First-principles data

Ca-Ru-Al compound CaRu<sub>2</sub>Al<sub>10</sub> (space group Cmcm, no. 63) by r2SCAN → volume 16 Å^3/atom